r²SCAN run on am-Ga₂O₃, O atom (bonded to 3 Ga; 3.67 Å from the defect) at an O vacancy holding one H (charge -1; as H on metal; the missing O was bonded to 3 Ga; nearest metals Ga at 1.8 Å, Ga at 1.9 Å, Ga at 2.4 Å, Ga at 3.3 Å and Ga at 3.6 Å) (remark: not checked against measurements; a learned potential made the glass; metals trap two of the electrons, and in HSE06 such forms are almost never as stable as charge +1; without the cell's charged background, about 0.2 eV higher per unit of positive charge; with the core hole its sign may differ) finished: initial-state O 1s binding-energy shift (relative to its element's mean in the defect-free film) = -0.35 eV, initial-state O 1s binding-energy shift (relative to the same atom without the defect) = 0.01 eV
RPBE on r²SCAN geometries run on Ti2CN (I41/amd), an ordered alloy finished: formation energy (against diamond) = -1.24 eV per atom
rev-vdW-DF2 run on solid Zr(C5H4SiMe3)(C7H7) (C5H4SiMe3 has SMILES C[Si](C)(C)c1cc[cH-]c1, C7H7 has SMILES C1=CC=C[CH-]C=C1), molecular solid, space group: P21/c, formula units per primitive cell: 4 finished: mean Zr-C bond length = 2.416 Å, shortest intermolecular C-H contact = 2.57 Å, shortest intermolecular H-H contact = 2.24 Å, shortest intermolecular C-C contact = 3.48 Å
CCSD(T)//ωB97X-D3(BJ) run on H⁺ fragment ion production via e⁻ + RhH₃ → RhH₂ + H⁺ + 2e⁻ in the gas phase (remark: not checked against measurements) finished: thermochemical threshold energy at 0 K = 16.55 eV
r²SCAN-D4//ωB97X-D3(BJ) run on gas-phase dissociative ionization e⁻ + SnMe2Br → SnMe2 + Br⁺ + 2 e⁻ (remark: not checked against measurements) finished: thermochemical threshold energy at 0 K = 14.49 eV
HSE06 on r²SCAN+rVV10 geometries run on Y_Zr + V_O complex at the (010)-plane 180° domain wall in Pca2₁ orthorhombic ZrO₂, tetragonal mode flipped at the wall with zero polar-layer shift (local Pbca stacking), total defect charge +1, sites (0, 0, 0) and (0.25, -0.25, 0.25) of the nonpolar prototype cell, 3-fold O site, areal pair density 1/(54 Å²) (remark: not checked against measurements; the defect's form is only metastable; uncorrected for its images' field, which can attract the wall) finished: binding energy to the wall (positive if they attract) = 0.020 eV, size of its energy difference between the two domains = 0.001 eV
ωB97M-V//ωB97X-D3(BJ) run on gas-phase dissociation MgMe(NH2)⁻ → MgMe⁻ + NH2 (remark: not checked against measurements; the ion is at best metastable) finished: dissociation energy at 0 K = 2.80 eV
transition-state theory on optB88-vdW//r²SCAN+rVV10 run on amorphous TiO2 with 4.1 OH per nm², reaction butanal → C4H7O* + H* (as an enolate), 1.46 nm² cell, gas at 10 Pa (remark: r2SCAN+rVV10 missed its lab check on sticking probabilities; a by-product's leaving isn't counted; one patch of a glass that a learned potential made; the product can fall back, so it assumes a further step that takes 1 s; with estimated vibrations) finished: log10 of the net rate per site in s⁻¹, ignoring competing reactions (150 °C) = -9.3, log10 of the net rate per site in s⁻¹, ignoring competing reactions (250 °C) = -10.0, log10 of the net rate per site in s⁻¹, ignoring competing reactions (350 °C) = -10.7, log10 of the net rate per site in s⁻¹, ignoring competing reactions (450 °C) = -11.2
PBEsol run on wurtzite AlN doped with 41.7% Y on the cation sites, stress-free, single Al₂₈Y₂₀N₄₈ special quasirandom structure, collective polarization reversal through the hexagonal-BN-like intermediate finished: spontaneous polarization (half the charge switched along c) = 97.1 μC/cm²
DD-PBE0 on r²SCAN geometries run on additional copper atom in the amorphous GeO₂ matrix, Fermi level at the middle of the band gap (remark: not checked against measurements; a learned potential made the glass) finished: most stable charge state = 1 e
r²SCAN-D4//ωB97X-D3(BJ) run on gas-phase oxygen transfer Pt(CH3)2(cod) + N2O → PtO(CH3)2(cod) + N2, cod: 1,5-cyclooctadiene (remark: the same calculation in ωB97M-V missed its lab check on transition metals' reaction enthalpies; a species has a lower, rearranged form) finished: reaction enthalpy at 298 K = 58.0 kJ/mol
RPBE//rev-vdW-DF2 run on H-transfer step from adsorbed CH₃C(O)CHC(CH₂)O to the Co(0001) surface, CH₃C(O)CHC(CH₂)O* → CH₂C(O)CHC(CH₂)O* + H* (remark: not checked against measurements) finished: reaction energy (each species adsorbed separately) = 0.14 eV
optB88-vdW//r²SCAN+rVV10 run on bare ruthenium(0001), reaction HfCp(NMe2)3 → C11H22HfN3* + H* (by C-H scission; HfCp(NMe2)3 = (cyclopentadienyl)tris(dimethylamido)hafnium) at a full inhibitor layer of 2,2,6,6-tetramethyl-3,5-heptanedione (enol) (bound by Hthd → C11H19O2* + ½ H2; 1.9 per nm²), 1.57 nm² periodic slab model (remark: not checked against measurements; a product has no bond to the surface, and might desorb) finished: reaction energy (from the separated reactants to the adsorbed products) = 0.75 eV
r²SCAN+rVV10 run on slab model of the tetragonal ZrO₂ (112) surface (P42/nmc, free-standing, 8 cation layers), indexed using lattice constants 3.6 × 3.6 × 5.2 Å, O-to-N exchange, 1 × (3 O out, 2 N in) per face per lateral cell of 37 Å² (remark: not checked against measurements; it may have no barrier to the lower form; only metastable) finished: mean bond length of O bound to 3 cations (at the face with the lower vacuum level) = 2.16 Å, mean Bader charge of O bound to 3 cations (at the face with the lower vacuum level) = -1.34 e
LAK ΔSCF on r²SCAN geometries run on amorphous In-Ga-Zn-O (In:Ga:Zn = 3:1:2), nearest metal to an H on metal at interstitial H (charge -1) (remark: not checked against measurements; a learned potential made the glass; without the cell's charged background, about 0.2 eV higher per unit of positive charge; some sites include a lasting rearrangement of the glass; most sites probably have a lower form) finished: core-level In 3d binding-energy shift (relative to its element's mean in the defect-free film, mean over 8 sites where that is In) = -0.08 eV, core-level In 3d binding-energy shift (relative to its element's mean in the defect-free film, lowest of 8 sites where that is In) = -0.46 eV, core-level In 3d binding-energy shift (relative to its element's mean in the defect-free film, highest of 8 sites where that is In) = 0.21 eV, core-level In 3d binding-energy shift (relative to its element's mean in the defect-free film, mean over the 3 sites where it's bonded to 4 O and 1 H) = 0.05 eV, core-level In 3d binding-energy shift (relative to its element's mean in the defect-free film, mean over the 5 sites where it's bonded to 5 O and 1 H) = -0.16 eV
HSE06 on r²SCAN geometries run on aminated monoclinic HfO2(001), with 3.8 bridging NH2 and 3.8 bridging OH per nm², recoil ejection of NH2 from the surface, kick along the outward normal to the group NH2 as a whole, which has 2 N-Hf bonds to the surface and whose N lies 0.82 Å below the highest atom, 1.06 nm² cell at 0 K (remark: not checked against measurements) finished: frozen-atom removal energy (to take neutral NH2 far away with every atom frozen) = 4.97 eV
ωB97M-V//r²SCAN+rVV10 run on MeCHO adsorbed on amorphous SiO2 with 2.1 OSiMe3 and 2.1 OH per nm², coverage 0.69 per nm², reacted: C3H7O (with CH3 from the surface, on Si) (remark: not checked against measurements; one small patch, and a learned potential made the glass; the surface is metastable, as it has a lower form; other products may be lower) finished: reactive adsorption energy from the gas (negative if exothermic) = -1.88 eV
HSE06 on r²SCAN geometries run on am-InGaZnO₄, O atom (bonded to 2 In and 2 Zn; 2.81 Å from the defect) at an O vacancy holding two H (charge +2; as one H on metal and a hydroxyl; the missing O was bonded to 2 In, 1 Ga and 1 Zn; nearest metals Ga at 2.0 Å, In at 2.2 Å, Zn at 2.5 Å, In at 2.5 Å and Zn at 3.2 Å) (remark: such values missed their lab check; a learned potential made the glass; the sign means little, as η is near 1) finished: quadrupole coupling C_Q of ¹⁷O = 2.31 MHz
RPBE//r²SCAN+rVV10 run on bare W(110), reaction Hhfac → C5HF6O2* + H* (by C-H scission; Hhfac = hexafluoroacetylacetone (enol)), 1.13 nm² cell (remark: r2SCAN+rVV10 missed its lab check on barriers) finished: activation barrier (from the adsorbed state) = 1.10 eV, transition-state energy (relative to the separated reactants) = -0.02 eV
HSE06 on r²SCAN+rVV10 geometries run on substoichiometric polar Pca2_1 Hf₀.₅Zr₀.₅O₂ with uncompensated oxygen vacancies occupying 1.56% of the O sublattice, (001) epitaxial film, biaxial strain of -2%, alloy modelled by one Hf₁₆Zr₁₆O₆₃ SQS, spatially uniform switching by oxygen transit through the metal planes, via Pbcm finished: calculated band gap (at the transition state) = 2.81 eV
transition-state theory on optB88-vdW//r²SCAN+rVV10 run on OH-terminated amorphous Al₂O₃ (7.2 OH nm⁻²), reaction [C2H3O2]* + Hf(NMe2)4 → NMe2* + [C2H3O2]Hf(NMe2)3* (Hf(NMe2)4 = tetrakis(dimethylamido)hafnium) at a full inhibitor layer of acetic acid (bound by AcOH + OH* → C2H3O2* + H2O; 5.4 per nm²), less one molecule per cell,, 1.11 nm² surface unit cell, gas-phase pressure of 10 Pa (remark: not checked against measurements; in the adsorbed product the ligand only bridges to the surface; one patch of a glass that a learned potential made; the product can fall back, so it assumes a further step that takes 1 s; the reference layer relaxed to a lower form; the slab has a lower form; with estimated vibrations) finished: log10 of the net rate per site in s⁻¹, ignoring competing reactions (150 °C) = -12.6, log10 of the net rate per site in s⁻¹, ignoring competing reactions (250 °C) = -11.4, log10 of the net rate per site in s⁻¹, ignoring competing reactions (350 °C) = -11.6
RPBE//r²SCAN+rVV10 run on a-Si₃N₄ slab carrying 4.3 F and 4.3 NH per nm² of surface, etch step (*N)2SiF2 + CF4(g) → (*N)SiF3 + *N(CF3) (CF4 breaking the Si-N back bond; once the site has reacted with 1 HF), cleavage of the 1.72 Å bond of the Si initially coordinated by F at 1.58 and 1.58 Å and N at 1.72 and 1.74 Å, cell area 1.16 nm² (remark: not checked against measurements; its edge-sharing tetrahedra may be unusually reactive; one patch of a glass that a learned potential made; one site of one small amorphous model; the surface is metastable, as it has a lower form) finished: reaction energy (from the separated reactants to the product) = -0.07 eV
a collision-limit estimate on ωB97M(2)//PBE0-D3(BJ) run on gas-phase reaction VO(OMe)3 → VO(OMe)2 + OMe (remark: not checked against measurements) finished: log10 of an upper bound on the high-pressure rate constant in s⁻¹ (200 °C) = -22.1, log10 of an upper bound on the high-pressure rate constant in s⁻¹ (300 °C) = -14.8, log10 of an upper bound on the high-pressure rate constant in s⁻¹ (400 °C) = -9.7
RPBE//r²SCAN+rVV10 run on (100)-oriented germanium with a bare surface of tilted dimers in p(2×2) periodicity, etch step Br2(g) → 2 Br (each on 1 Ge) (Br2 breaking its Br-Br bond), lateral cell size: 1.28 nm² (remark: not checked against measurements) finished: reaction energy (from the separated reactants to the product) = -2.92 eV